{"formula": "gas-phase protolysis Ni(EtCp)2 + HI → Ni(EtCp)I + EtCpH", "case": "EtCpH: 1-ethylcyclopentadiene", "xc": "ωB97M-V//ωB97X-D3(BJ)", "remark": "this method missed its lab check on transition metals' reaction enthalpies", "ΔH_rxn at 298 K [kJ/mol]": -13.2, "molar Gibbs energy change on reaction at 100 °C and a pressure of 1 bar [kJ/mol]": -31.9, "molar Gibbs energy change on reaction at 200 °C and a pressure of 1 bar [kJ/mol]": -36.6, "molar Gibbs energy change on reaction at 300 °C and a pressure of 1 bar [kJ/mol]": -41.2, "molar Gibbs energy change on reaction at 400 °C and a pressure of 1 bar [kJ/mol]": -45.6}
{"formula": "amorphous indium gallium zinc oxide with an atomic ratio of In:Ga:Zn = 1:3:6", "case": "O atom (bonded to 1 Ga and 2 Zn; 3.08 Å from the defect) at an O vacancy holding one H (charge +1; as H on metal; the missing O was bonded to 1 Ga and 3 Zn; nearest metals Zn at 1.8 Å, Zn at 1.8 Å, Zn at 2.7 Å, Zn at 2.9 Å and Ga at 2.9 Å)", "xc": "r2SCAN", "remark": "not checked against measurements; a learned potential made the glass; includes a lasting rearrangement of the glass; without the cell's charged background, about 0.2 eV higher per unit of positive charge; with the core hole its sign may differ", "O 1s binding energy shift in the initial-state approximation, relative to the O mean in the pristine film [eV]": 0.14, "ΔEB(O 1s, initial state) with respect to the same site in the defect-free cell [eV]": -0.05}